Simulation summary

HSE06 hybrid DFT gives Al on In's site with added H near the interface of amorphous HfO2 on amorphous In3GaZn2O8 (3.3 Å into the amorphous In3GaZn2O8 from interface 1) (remark: one site in one model; includes a wider rearrangement of the stack; its depth differs with its charge; not checked against measurements) a binding energy (positive if bound) relative to interstitial H 6.3 Å into the amorphous In3GaZn2O8 (Fermi level at the VBM of amorphous In3GaZn2O8) of -0.55 eV.